DFT results

With r2SCAN, we obtain for ZnZrGe (No. 62) a density of 7.43 g/cm³, an energy relative to competing phases of 24 meV per atom, an atomization energy per atom of 4.26 eV per atom and an electronic density of states at the Fermi level N(EF) of 0.13 per eV per atom. With r2SCAN, we obtain for Ti23Ca8Sr16TeO72 (No. 1) a density of 4.80 g/cm³, an energy relative to competing phases of 30 meV per atom and an atomization energy per atom of 6.36 eV per atom. Calculations on Sr3Fe2O5F2 (I4/mmm) with r2SCAN+U yield a density of 5.05 g/cm³ and an energy relative to competing phases of 19 meV per atom. With r2SCAN+rVV10, we obtain for Pb8Ca3Sr3S14 (No. 6) a density of 5.70 g/cm³, an energy relative to competing phases of 21 meV per atom and an atomization energy per atom of 4.29 eV per atom. Calculations on RhAl3O6 (No. 146) with r2SCAN yield a density of 5.14 g/cm³ and an atomization energy per atom of 5.99 eV per atom. With r2SCAN, we obtain for Pb2Pt2Te (No. 186) a density of 12.74 g/cm³, an atomization energy per atom of 4.09 eV per atom and an electronic density of states at the Fermi level N(EF) of 0.463 per eV per atom. With r2SCAN, we obtain for BiMg2O6As (No. 62) a density of 5.46 g/cm³, an energy relative to competing phases of 8 meV per atom and an atomization energy per atom of 4.65 eV per atom. Calculations on Al8CuY23O48 (No. 1) with r2SCAN yield a density of 4.95 g/cm³, an energy relative to competing phases of 31 meV per atom and an atomization energy per atom of 6.92 eV per atom. With r2SCAN+rVV10, we obtain for YAsTe (No. 62) a density of 6.42 g/cm³, an energy relative to competing phases of -47 meV per atom and an atomization energy per atom of 4.69 eV per atom. With r2SCAN, we obtain for RbHfAsSe (P4/nmm) a density of 5.35 g/cm³, an energy relative to competing phases of 35 meV per atom and an atomization energy per atom of 4.39 eV per atom. Calculations on GaCo8Ca3SrKGe7 (No. 107) with r2SCAN+rVV10 yield a density of 5.52 g/cm³, an energy relative to competing phases of 82 meV per atom, an atomization energy per atom of 4.16 eV per atom and an electronic density of states at the Fermi level N(EF) of 0.38 per eV per atom. With r2SCAN, we obtain for Cd4Ba3O7 (No. 12) a density of 6.99 g/cm³, an energy relative to competing phases of 5 meV per atom and an atomization energy per atom of 4.10 eV per atom.